{"compound": "Sc3AlO", "space_group": "Pm-3m, No. 221", "system": "at the lattice parameters of Sc3GaO", "method": "WC", "DOS near EF (about ±0.2 eV) [states/eV per atom]": 0.606}
{"compound": "HfZnAl2", "space_group": "I4/mmm, No. 139", "method": "DFT (r2SCAN)", "(ρλ)_ab [10⁻¹⁶ Ω m²]": 9.892, "product of resistivity and electron mean free path along the c direction [10⁻¹⁶ Ω m²]": 9.729}
{"compound": "NaLiZnSiSe4", "space_group": "Pc, No. 7", "method": "DFT-PBEsol", "remark": "doubtful", "directional harmonic mean hole mass ⟨1/mh*⟩⁻¹ [m₀]": 1.371}
{"compound": "ordered CuGaSe0.5S1.5", "space_group": "C2, No. 5", "method": "DFT (LDA)", "alloy formation enthalpy from the I-42d parent compounds CuGaSe2 and CuGaS2 [meV/atom]": 2.951}
{"compound": "BaPt3Si2", "space_group": "P6/mmm, No. 191", "method": "DFT-PBEsol", "V/N [A^3/atom]": 18.2}
{"compound": "ordered Rb0.5Cs0.25K0.25AgS", "space_group": "C2/m, No. 12", "system": "+2% (100) biaxial strain, out-of-plane dimension fixed", "method": "DFT-PBEsol", "lowest optical-branch frequency at the BZ center (negative for an imaginary mode) [cm^-1]": 43.71}
{"compound": "Ti3ZnAl2", "space_group": "Cmmm, No. 65", "method": "DFT (r2SCAN)", "λe-ph": 0.390, "mean free path of electrons at 300 K [nm]": 4.561}
{"compound": "CH4", "space_group": "C2/c, No. 15", "system": "under 4 GPa pressure", "method": "GLLB-SC", "calculated smallest valence-to-conduction band gap at the same k-point [eV]": 12.55}